Calculated properties

Calculations on a single Ru adatom on W(110) with Al in a quarter of its top layer with r2SCAN+rVV10 (remark: the added element's arrangement is assumed) yield a shortest distance to an W atom at the most stable adsorption site of 2.39 Å, a height h at the preferred adsorption site, above the top atom of the clean surface of 1.53 Å, a net Bader charge at the lowest-energy adsorption site of -0.97 e and an adatom spin moment magnitude (Hirshfeld) at the preferred adsorption site of 0.00 Bohr magnetons.